1. one Li atom on free-standing monolayer 1T-SnS2 with two S vacancies, one in each face and as close as they can be: r2SCAN+rVV10 (remark: not checked against measurements) barrier to cross the sheet from its landing position 1.31 eV
2. individual Mn atom on a free-standing 1H-MoSe2 membrane with a single-atom Mo vacancy: r2SCAN+rVV10 (remark: not checked against measurements; the atom falls into the opening, which then holds it; leaving the opening costs more) barrier to cross the sheet from its landing position 0.00 eV
3. one Fe atom on a free-standing 1H-MoS2 monolayer with an S tetravacancy, two adjacent sites vacant in both the top and bottom faces: r2SCAN+rVV10 (remark: not checked against measurements; assumes that the spin changes freely; leaving the opening costs more) barrier to cross the sheet from its landing position 1.82 eV
4. single W atom on free-standing ML 1H-MoSe2 with one empty Se column: HSE06+rVV10 on r2SCAN+rVV10 geometries (remark: not checked against measurements; leaving the opening costs more) barrier to cross the sheet from its landing position 2.28 eV
5. one Co atom on free-standing pristine monolayer 1H-WSe2: HSE06+rVV10 on r2SCAN+rVV10 geometries (remark: not checked against measurements) barrier to cross the sheet from its landing position 1.16 eV
6. single K atom on freestanding pristine monolayer MoSe2 in the 1H phase: rev-vdW-DF2 on r2SCAN+rVV10 geometries (remark: not checked against measurements) barrier to cross the sheet from its landing position 7.69 eV
7. Cr adatom on freestanding perfect graphene, biaxially stretched by 6%: HSE06+rVV10 on r2SCAN+rVV10 geometries (remark: not checked against measurements; assumes that the spin changes freely) barrier to cross the sheet from its landing position 3.47 eV
8. single Ir atom on free-standing ML 1H-WSe2 with one empty Se column: HSE06+rVV10 on r2SCAN+rVV10 geometries (remark: not checked against measurements; leaving the opening costs more) barrier to cross the sheet from its landing position 0.84 eV
9. single K atom on Se-deficient freestanding monolayer 1T-HfSe2, one Se atom removed from the top surface: r2SCAN+rVV10 (remark: not checked against measurements; may not be converged) through-sheet diffusion barrier from above, starting at the landing site 5.08 eV, Eb(bottom→top) through the sheet, referenced to the landing site 5.05 eV
10. single Mg adatom on suspended graphene with a tetravacancy made by removing one C atom and its three neighbours, each of its 6 edge atoms terminated by one H: r2SCAN+rVV10 (remark: not checked against measurements; assumes that the spin changes freely) barrier to cross the sheet from its landing position 1.01 eV
11. one H atom on free-standing graphene with a single C vacancy: RPBE-D3(0) on r2SCAN+rVV10 geometries (remark: r2SCAN+rVV10 missed the one such barrier measured; only between two bound sites, not for getting free; leaving the opening costs more; partly strain, at r2SCAN+rVV10's lattice constant) Ea for sheet penetration from the landing site 0.78 eV
12. single Pd atom on suspended pristine single-layer 1H-MoS2, 2% biaxial tension applied: HSE06+rVV10 on r2SCAN+rVV10 geometries (remark: not checked against measurements) barrier to cross the sheet from its landing position 3.82 eV